When a (10-10)-oriented surface of ZnAl2 [P-3m1] (t_film = 14.5 Å) is calculated with PBE+D3, the density of states within about 0.2 eV of the Fermi level is 0.335 states/eV per atom.
We ran PBE+D3(BJ) on a freestanding sheet of TiSnSe4 [C2/m] (N = 2 layers) and found that its density of states within about 0.2 eV of the Fermi level is 0.217 states/eV per atom.
Measurements on PtMn (P4/mmm) find an ordered moment of 4.3 μB (tetragonal, for Mn, 290 K). When L10 PtMn is calculated with DFT (LDA) (remark: not the ground state), the density of states within about 0.2 eV of the Fermi level is 0.625 states/eV per atom, the mean Fermi velocity is 4.611 10⁵ m/s, the spin polarisation near the Fermi level is -28.34 % and the largest spin moment on one atom is 3.711 μB.
We ran DFT (r2SCAN) on Co2HfSi2 [I4/mmm] and found that its density of states within about 0.2 eV of the Fermi level is 0.427 states/eV per atom.
When a (11-20)-oriented surface of TaSiC2 [R3m] (t_film = 9.6 Å) is calculated with rev-vdW-DF2, the density of states within about 0.2 eV of the Fermi level is 0.245 states/eV per atom.
When NbPS [Immm] is calculated with DFT-PBEsol, the density of states within about 0.2 eV of the Fermi level is 0.598 states/eV per atom.
When a (100) thin film of WO2 (≈10-Å-thick layer) is calculated with DFT-PBE, the density of states within about 0.2 eV of the Fermi level is 0.335 states/eV per atom.
When a (0001)-oriented surface of hexagonal close-packed Ru (t_film = 8.5 Å) is calculated with DFT-PBEsol, the density of states within about 0.2 eV of the Fermi level is 1.204 states/eV per atom.
We ran DFT (r2SCAN) on a (010)-oriented surface of Hf3ZrCN [Amm2] (t_film = 15.1 Å) and found that its density of states within about 0.2 eV of the Fermi level is 0.551 states/eV per atom.
We ran DFT-PBEsol on a (100)-oriented surface of Fe2Ni3 [C2/m] (t_film = 7.2 Å) and found that its density of states within about 0.2 eV of the Fermi level is 1.123 states/eV per atom, its spin polarisation near the Fermi level is -71.60 % and its largest spin moment on one atom is 2.854 μB.
We ran r2SCAN+rVV10 on Pt3SSe5 [R3] (remark: doubtful) and found that its density of states within about 0.2 eV of the Fermi level is 0.158 states/eV per atom.
When bcc In is calculated with r2SCAN+rVV10, the density of states within about 0.2 eV of the Fermi level is 0.456 states/eV per atom and the mean Fermi velocity is 15.39 10⁵ m/s.
We ran DFT-PBEsol on a (11-20)-oriented surface of Mo2N [R-3m] (t_film = 5.8 Å) and found that its density of states within about 0.2 eV of the Fermi level is 0.701 states/eV per atom.
When a (10-10)-oriented surface of WN [P63/mmc] (t_film = 7.3 Å) is calculated with DFT-PBE, the density of states within about 0.2 eV of the Fermi level is 0.445 states/eV per atom.
We ran DFT-PBEsol on CoNiSi2 [Pmn21] and found that its density of states within about 0.2 eV of the Fermi level is 0.319 states/eV per atom.
We ran DFT-PBEsol on rock-salt TiN and found that its density of states within about 0.2 eV of the Fermi level is 0.420 states/eV per atom and its mean Fermi velocity is 7.108 10⁵ m/s.